{"formula": "Ge(100)-(2×1)-H with singly H-terminated dimer atoms", "case": "reaction Ge-H* + MoO2Cl2 → Ge-MoO2Cl* + HCl (ligand exchange on a hydrogen-ended surface), 1.28 nm² cell", "xc": "rev-vdW-DF2//r2SCAN+rVV10", "remark": "not checked against measurements", "activation barrier relative to the adsorbed state [eV]": 1.05, "ΔE‡ measured from the infinitely separated reactants [eV]": 0.67, "backward barrier from the adsorbed products [eV]": 0.46, "effective energy barrier including the desorption step (largest climb from any state to any later state) [eV]": 1.05}
{"formula": "pristine molybdenum (110) substrate", "case": "Cl atom (in Cl3Hf; bonded to Hf) of the adsorbed product of the step HfCl4 → HfCl3* + Cl*, coverage 0.89 per nm²", "xc": "r2SCAN ΔSCF on r2SCAN+rVV10 geometries", "remark": "not checked against measurements; the product may have lower forms", "initial-state contribution to the Cl 2p3/2 core-level shift relative to Cl bonded to Hf in gas-phase HfCl4, with the work function of the adsorbate-free surface added [eV]": -0.65}
{"formula": "Cl-passivated Si(001)-(2×1) with −1.5% biaxial in-plane strain", "case": "reaction Ge (second layer) + Si (top layer) → Ge (top layer) + Si (second layer) (direct exchange between the top two layers; the two bonded atoms swap places directly, with no adatom or vacancy to help), 2.29 nm² cell", "xc": "transition-state theory on RPBE//r2SCAN+rVV10", "remark": "not checked against measurements", "log k (base 10, s⁻¹), 400 °C": -10.4, "log k (base 10, s⁻¹), 600 °C": -4.9, "log k (base 10, s⁻¹), 800 °C": -1.4, "log k (base 10, s⁻¹), 1000 °C": 0.9}
{"formula": "isolated neutral Sn–Ta atom pair", "case": "lowest electronic state found, relative to the separate atoms", "xc": "scalar-relativistic Hartree-Fock", "remark": "not checked against measurements; lacks spin-orbit coupling, which matters here", "V(r = 1.8 Å) [eV]": 11.71, "V(r = 2 Å) [eV]": 4.878, "V(r = 2.2 Å) [eV]": 1.676, "V(r = 2.4 Å) [eV]": -0.098}
{"formula": "one Sr atom on free-standing graphene with a divacancy whose 4 rim atoms are replaced by N", "xc": "r2SCAN+rVV10", "remark": "not checked against measurements; leaving the opening costs more", "energy barrier for passing through the monolayer from the landing site [eV]": 3.80}
{"formula": "normal spinel Al2MgO4", "case": "chlorine interstitial (Cl(i))", "xc": "r2SCAN with HSE06 band edges", "remark": "a lower state may be missing; a charge may not be stable; a further charge may be stable; the carriers may be the host's own", "max. stable charge state q [e]": 3}
{"formula": "layered Ruddlesden-Popper perovskite Sr3Ti2O7", "case": "(001) film clamped to the lattice of LaNiO3, space group Ccce, the ideal Ruddlesden-Popper cell's axes a ≤ b", "xc": "PBEsol on r2SCAN+rVV10 geometries", "remark": "this method missed its lab check", "ε_∞ along a": 5.61, "b-axis optical permittivity": 5.61, "high-frequency dielectric constant along c": 5.20}
{"formula": "IrAl thermal ALD with alternating Ir(CH2CHCH2)3 and Al(CH3)3 pulses, Ir(CH2CHCH2)3 first, on IrAl(110) with mixed Al–Ir termination", "case": "doses: 10 Pa for 2 s then 100 Pa for 10 s, with 5 s purges", "xc": "a mean-field microkinetic model on RPBE//rev-vdW-DF2 (worse than guessing on published processes)", "remark": "this model missed its lab check; the model has no sink for the precursor's carbon, so any that stays limits growth; no growth of IrAl, with solid C favoured; that may be false, as this functional puts deposition too far uphill", "net Al growth per cycle at 100 °C [atoms/nm²]": 0.00, "net Ir growth per cycle at 100 °C [atoms/nm²]": 0.00, "net Al growth per cycle at 200 °C [atoms/nm²]": 0.00, "net Ir growth per cycle at 200 °C [atoms/nm²]": 0.00, "net Al growth per cycle at 300 °C [atoms/nm²]": 0.00, "net Ir growth per cycle at 300 °C [atoms/nm²]": 0.00}
{"formula": "melt-quenched amorphous InGaZnO4 (quench rate 270 K/ps)", "case": "O atom (bonded to 3 In and 1 Ga; 3.28 Å from the defect) at interstitial H (charge +1; as a hydroxyl; nearest metals Ga at 2.3 Å, Ga at 2.5 Å, In at 3.2 Å, Ga at 3.4 Å and In at 3.5 Å)", "xc": "r2SCAN", "remark": "not checked against measurements; a learned potential made the glass; includes a lasting rearrangement of the glass; without the cell's charged background, about 0.2 eV higher per unit of positive charge; with the core hole its sign may differ", "initial-state contribution to the O 1s binding energy shift from the average over O atoms in the defect-free film [eV]": 0.26, "initial-state O 1s core-level binding energy shift relative to the same atom in the defect-free structure [eV]": 0.05}
{"formula": "gas-phase reaction SiCl3CH3 → SiCl2CH2 + HCl", "xc": "r2SCAN-D4//PBE0-D3(BJ)", "molar reaction enthalpy at 298 K [kJ mol⁻¹]": 343.3}
{"formula": "amorphous In-Ga-Zn oxide (In:Ga:Zn = 1:3:6)", "case": "In atom (with a share of the trapped electrons; neighbours O at 2.16, 2.18, 2.24 and 2.43 Å; nearest metal Zn at 2.60 Å; 5.08 Å from the defect) at interstitial H (charge -1; as a hydroxyl; nearest metals Zn at 2.4 Å, Ga at 2.4 Å, Zn at 2.6 Å, Ga at 2.9 Å and Zn at 3.2 Å)", "xc": "r2SCAN", "remark": "such values missed their lab check, which had only other elements; a learned potential made the glass; it may ionize in a larger cell; metals trap two of the electrons, and in HSE06 such forms are almost never as stable as charge +1", "¹¹⁵In quadrupole coupling C_Q (eQV_zz/h) [MHz]": -393, "electric field gradient asymmetry parameter": 0.07}
{"formula": "cubic Si", "sg": "Fd-3m", "case": "under a constant hydrostatic pressure of 4 GPa, in tension along [100], other stresses relaxed, stress and strain counted from the hydrostatic state", "xc": "r2SCAN", "transverse strain perpendicular to the loading direction and to [010] at 1% tensile strain [%]": -0.3, "transverse strain perpendicular to the loading direction and to [010] at 2.5% tensile strain [%]": -0.7, "transverse strain perpendicular to the loading direction and to [010] at 5% tensile strain [%]": -1.4, "transverse strain perpendicular to the loading direction and to [010] at 7.5% tensile strain [%]": -1.9, "transverse strain perpendicular to the loading direction and to [010] at 10% tensile strain [%]": -2.5, "transverse strain perpendicular to the loading direction and to [010] at 12.5% tensile strain [%]": -2.9}